DFT results

## atomic P on the Al/Ir-terminated IrAl(110) surface, 2.0 P atoms/nm², most stable site
BEEF-vdW on rescaled rev-vdW-DF2 geometries results
remark: the same calculation in rev-vdW-DF2 missed its lab check on pure metals
energy change on dissociating gaseous PH3 into one P adatom and 3/2 H2(g) (negative if energy is released): -0.93 eV

## short-circuited Cr(110)/wurtzite AlN(0001)/Cr(110) capacitor, 8 cation layers, mismatch taken up by straining the bcc Cr, abrupt interfaces, no domain walls
r2SCAN+rVV10 results
remark: not checked against measurements
P_z(film center)/P_z(bulk): 102 %

## α-quartz SiO2(0001) with 9.7 geminal silanols per nm², etch step (*O)2SiF(OH) + HF(g) → (*O)SiF2(OH) + *OH (HF breaking the Si-O back bond), 1.44 nm² cell
r2SCAN+rVV10 results
atomic charge of the reacting O atom at the transition state from Bader analysis: -1.57 e
atomic charge of the reacting Si atom at the transition state from Bader analysis: 3.36 e
atomic charge of the reacting F atom at the transition state from Bader analysis: -0.81 e
atomic charge of the reacting H atom at the transition state from Bader analysis: 0.67 e

## C on Si's site near the interface of nitrided SiO2 on 4H-SiC(11-20), 3.7 Å into the 4H-SiC from interface 2, at a site bonded to 4 C, Fermi level at the VBM of 4H-SiC, against graphite and Si
r2SCAN results
remark: one site in one model; not checked against measurements
E_f (q = +1): 4.38 eV
E_f (q = 0): 4.12 eV
E_f (q = -1): 6.86 eV
E_f (q = -2): 9.87 eV

## thermal ALD of Rh on Rh(111) from Rh(acac)(CO)2, then O2, then H2, doses: 10 Pa for 2 s then 100 Pa for 10 s then 100 Pa for 10 s, with 5 s purges, acac: acetylacetonate
a mean-field microkinetic model on optB88-vdW//rev-vdW-DF2 (worse than guessing on published processes) results
remark: this model missed its lab check; the model has no sink for the precursor's carbon, so any that stays limits growth
T_min of the ALD window (scan range 50–400 °C): 100 °C

## monoclinic HfO2(-111) hydroxylated to 2.3 bridged and 2.3 terminal OH groups/nm², C atom (bonded to 2 H, O and C; one of 4 alike) of intact adsorbed Si(OEt)4, adsorption density 0.76 nm⁻²
HSE06 ΔSCF on r2SCAN+rVV10 geometries results
remark: its lab check passed, but had no case like this
C 1s XPS peak position on a binding-energy scale zeroed at the adsorbate-free surface's vacuum level and calibrated with one measured line: 291.38 eV

## gas-phase dissociative electron attachment e⁻ + nPrNH2 → nPr⁻ + NH2, parent molecule: propylamine
PBE0-D3(BJ)//ωB97X-D3(BJ) results
remark: not checked against measurements
0 K thermochemical limit for the reaction: 3.68 eV

## KSn2 in P63/mmc, r2SCAN structure
PBEsol + Boltzmann transport with a constant mean free path results
remark: the same calculation in r2SCAN missed its lab check
ordinary low-field Hall coefficient R_H for B ∥ a at 295 K (negative for electrons): -0.022 ×10⁻¹⁰ m³/C
low-field ordinary R_H (295 K, H ∥ c): -4.53 ×10⁻¹⁰ m³/C
ordinary Hall coefficient R_0 in the weak-field limit at 295 K, averaged over directions (negative for electron-like carriers): -1.52 ×10⁻¹⁰ m³/C

## gaseous 2,4-dimethyl-1,3-pentadiene (Hdmpd), C atom (bonded to 3 C; the lower in binding energy of 2 such), molecule in vacuo
HSE06 ΔSCF on r2SCAN+rVV10 geometries results
C 1s photoelectron peak position on a vacuum-referenced binding-energy scale calibrated with one experimental line: 290.28 eV
C 1s XPS peak shift in binding energy, referenced to C with 4 bonded H neighbours in CH4 vapour: -0.56 eV

## polar Pca2₁ phase of HfO2 with 3.12 cat.% Mg and compensating vacancies on 1.56% of O sites, (001) layer biaxially strained by -2%, one Hf31MgO63 quasirandom cell, no configurational averaging
r2SCAN+rVV10 results
ρ: 10.578 g cm⁻³
effective polar phonon frequency: 327 cm⁻¹

## Al_4 on clean Si(100)-p(2×2) with buckled dimers, minimum-energy configuration found, non-reacted with the surface
r2SCAN+rVV10 results
remark: this method missed its lab check; the flat form isn't level
energy gain per atom on clustering of isolated adatoms (positive if clustering is favorable): 0.45 eV
adatom detachment energy (one atom, final state an isolated adatom): -0.07 eV
excess energy per atom relative to the bulk metal: 0.01 eV
per-atom atomisation energy of the adsorbed cluster into gas-phase atoms, leaving the clean slab: 3.73 eV
energy to split into supported clusters of 2 and 2 atoms: -0.79 eV

## SiMe3(NMe2) adsorbed on Si0.5Ge0.5(100)-(2×1), with one H on each dimer atom, coverage 0.82 per nm², intact
r2SCAN+rVV10 results
remark: one random arrangement of the alloy
Q_Bader(adsorbate), net: 0.02 e
ΔE_vac on adsorption: -0.24 eV